DFT results

crystal & symmetry & system & method & remark & segregation energy to the dislocation with E$_{F}$ at VBM + 0.14 eV, sign chosen so that positive means attraction [eV] & segregation energy to the dislocation with E$_{F}$ at VBM + 0.73 eV, sign chosen so that positive means attraction [eV] \\
\hline
silicon & Fd$\bar{3}$m, No. 227 & Cr on an interstitial site at the Shockley partial with a 30° angle between Burgers vector and dislocation line, Burgers vector 1/6⟨112⟩, line along ⟨110⟩, glide plane (111), core structure: glide set, with its core atoms paired along the line, one defect per 15.4 Å of line & DFT-r2SCAN & this method missed its lab check & 0.41 & 0.39 \\